Simulation summary

1. HfSn2PtS8 (P3m1, trigonal), +3.6% equibiaxial strain in (0001): r2SCAN+rVV10 a-axis lattice constant 3.750 angstrom, unit cell dimension c 22.50 angstrom, D_calc 5.258 g/cm^3, average nearest-neighbor distance 2.549 angstrom, shortest Sn–neighbor distance in the first coordination shell 2.595 angstrom, d_max from Sn to its first coordination shell 2.597 angstrom
2. α-Fe2O3 (R-3c, rhombohedral), P = 10 GPa: PBEsol magnetic moment per atom 0.40 Bohr magnetons per atom; vs experiment: Fe2O3 (α (hematite), R-3c) at ambient pressure: saturation moment per atom 0.002 μB (in a saturating field, along perpendicular to [111], weak ferromagnetic moment of canted antiferromagnet)
3. Mg6Cd2Zn4Te3S9 (Pm, monoclinic): PBEsol heat of formation -0.87 eV atom⁻¹
4. TiZr2C2 (Immm): WC DOS within ~0.2 eV of E_F 0.522 states/eV per atom
5. NaAg2AlF6 (Fm-3m, cubic), P = 6 GPa: DD-r2SCANH theoretical VBM–CBM gap 6.65 eV
6. In2TeSe (Fmmm, orthorhombic): optB88-vdW (remark: doubtful: it includes the strain energy of another functional's geometry) heat of formation -0.37 eV atom⁻¹
7. AgCuS (Cmcm, orthorhombic), -2% equibiaxial strain in (001): PBEsol elastic strain energy 8.077 meV per atom, average in-plane stress (tensile positive) -3.694 GPa
8. Mo3Fe (Pm-3n, cubic), lattice parameters set to V3Fe values: HSE06 spin polarization P close to the Fermi level 1.07 %, arithmetic mean of the Voigt and Reuss shear moduli 183.0 GPa, VRH Young's modulus 492.2 GPa, single-crystal elastic constant C11 997.8 GPa, single-crystal elastic constant C12 292.6 GPa, single-crystal elastic constant C44 114.2 GPa
9. Y3GaO6 (Cmc21, orthorhombic), +0.8% strain applied along the [100] axis: HSE06 volume 13.3 A^3/atom
10. BaCu2Ga5 (Immm, orthorhombic): HSE06 theoretical VBM–CBM gap 0.00 eV
11. PbZrO3 (Amm2, orthorhombic): DD-r2SCANH theoretical VBM–CBM gap 4.27 eV
12. C10H8Cl2CuI2N2 (P-1), +0.5% uniaxial strain along [100]: rVV10 (remark: doubtful) electron effective mass m* 3.29 m_e